Computed values

r2SCAN+rVV10 gives the reaction Si-CH3 + NH3 → Si-NH2 + CH4 of one molecule with one Si-CH3 bond in hydrogenated amorphous silicon carbon nitride (SiCN:H) with 39 at.% H (model composition Si36N22C28H54) (at one 1.87 Å bond picked as typical, with the attacked Si bonded to 2 N and 2 C, and the leaving C to 3 H and 1 Si at angles of 110°, 111° and 113° to the bond, before the molecule comes) (remark: the glass is a bond-switching model) a Bader charge of the attacked Si of 2.95 e and a Bader charge of the leaving C of -0.74 e.